* amorphous InGaZnO$_{4}$ quenched at 3 K/ps, Ga atom (bonded to 4 O at 1.81 to 1.95 Å), pristine, quenched model 3: r²SCAN with semicore states (remark: such values missed their lab check; a learned potential made the glass) ⁷¹Ga QCC (C_Q) 18.7 MHz
* α-Ge, Y$_\text{Ge}$, lowest-energy structure taken separately for each charge: DD-r²SCAN lowest eigenvalue of the elastic dipole tensor in charge state +1, with the Fermi level at the VBM (positive for lattice expansion) -6.2 eV, intermediate principal value of the elastic dipole tensor (positive = expansive) for charge state +1, Fermi level at the VBM 13.3 eV, P$_{1}$ in the +1 charge state for E$_{F}$ = E$_{v}$ (elastic dipole principal values ordered P$_{1}$ ≥ P$_{2}$ ≥ P$_{3}$, positive for dilatation of the crystal) 13.3 eV
* gaseous GaMe2Br, name: bromodimethylgallium: ωB97M-V//ωB97X-D3(BJ) Br 4p character of the orbital vacated on vertical ionization 62 %, C 2p character of the orbital vacated on vertical ionization 31 %, RMS radius of the vertically ionized orbital 2.1 angstrom
* initially clean Ni(100) after adsorption of 8.3 N atoms per nm², reaction 1/2 N2(g) → N(surface), 0.96 nm² supercell: rev-vdW-DF2//r²SCAN+rVV10 (remark: r2SCAN+rVV10 missed its lab check; its electronic state is in doubt) mean differential reaction energy over the range from zero to this coverage -0.90 eV, incremental reaction energy, averaged from 4.2 per nm² up to this coverage -0.68 eV
* 3C-SiC (F-43m) with Sb on 3.12% of the Si sites (1.5×10²¹ cm⁻³), periodic array of neutral dopants, at the undoped r2SCAN lattice, no spin-orbit coupling: TASK on r²SCAN geometries (remark: the same calculation in HSE06 missed its lab check) height of the Fermi level above the valence band top 2.620 eV, optical effective mass of electrons m*$_{opt}$ 0.349 mₑ, unscreened plasma energy ħω_p 2.44 eV
* SiO2 in P3121, α-quartz structure, in tension along [0001], other stresses relaxed: r²SCAN (remark: past the first instability in r2SCAN) relative change in volume ΔV/V$_{0}$ under 47.5% tensile strain 15.9 %
* polar orthorhombic (Pca21) Hf0.5Zr0.5O2 with La on 6.25% of the cation sites and compensating vacancies on 1.56% of the O sites, (001) film at 0% biaxial strain, one quasi-random Hf15Zr15La2O63 cell, uniform polarization reversal with oxygen crossing the cation planes, through Pbcm: DFT-LDA (remark: not checked against measurements) ferroelectric switching barrier 138.5 meV per formula unit, energy of the polarization-reversed state with respect to the starting state, for a fixed dopant arrangement 4.5 meV per formula unit, spontaneous polarization P$_{s}$ (half the switched charge along c) 65.7 μC/cm²
* gaseous bis(cyclopentadienyl)ruthenium (RuCp2), C atom (bonded to H, 2 C and Ru; one of 10 alike), gas phase, single molecule: r²SCAN ΔSCF on r²SCAN+rVV10 geometries (remark: its lab check passed, but lacked some of these elements) C 1s ionization potential (IP, relative to vacuum, aligned to one experimental line) 290.08 eV, ΔBE(C 1s) vs. gas-phase CH$_{4}$ (reference C bonded to 4 H) -0.76 eV, C 1s CLS in the initial-state approximation, relative to C bonded to 4 H in an isolated CH$_{4}$ molecule 0.90 eV, final-state contribution to the C 1s core-level shift relative to C bonded to 4 H in gas-phase CH$_{4}$ -1.66 eV
* beta-WB in Cmcm: RPBE + Boltzmann transport (remark: the same calculation in r2SCAN missed its lab check) electrical resistivity due to phonon scattering at 373 K, current along a 24.0 micro-ohm cm, phonon-limited electrical resistivity along b at 373 K 18.3 micro-ohm cm, electrical resistivity due to phonon scattering at 373 K, current along c 17.0 micro-ohm cm, direction-averaged phonon-limited resistivity at 373 K 19.3 micro-ohm cm
* aqueous cleavage of the Si-H bond of SiH(SiH3)2-H (a cluster model of silicon) by HF2⁻ with NH4⁺, 3 additional explicit water molecules, 1 M preassociated etchant, associative pathway: DLPNO-CCSD(T)/CBS//B3LYP-D4 plus ωB97M-V/SMD solvation (remark: this method missed its lab check; the change with temperature is unreliable) lg(k/s⁻¹) per bond from Eyring theory at 80 °C and c(preassociated etchant) = 1 mol/L -2.5
* vacancy-compensated Sr-doped Hf$_{0.5}$Zr$_{0.5}$O$_{2}$ (monoclinic, P21/c) with 6.25% Sr on cation sites and 3.12% vacancies on O sites, epitaxially strained to the (111) plane of the polar phase at +2% biaxial strain, in its own lowest-energy orientation, single Hf$_{15}$Zr$_{15}$Sr$_{2}$O$_{62}$ SQS: r²SCAN (remark: not checked against measurements) average clamped static dielectric constant 20.0, out-of-plane static permittivity at fixed strain, long axis about 55° and twofold axis about 55° from the film normal, with the normal inside the obtuse monoclinic angle 21.0, mean optical dielectric constant 4.71, minimum principal static dielectric constant (clamped, constant strain) 16.9, intermediate principal value of the clamped static dielectric tensor 21.2, maximum principal value of the clamped static dielectric tensor (constant strain) 21.9
* gaseous CuCl(thf), name: chloro(tetrahydrofuran)copper: B2GP-PLYP-D3(BJ)//ωB97X-D3(BJ) (remark: not checked against measurements; the double hybrid and the other functionals disagree; an electronic state is unsure) IE_v 9.43 eV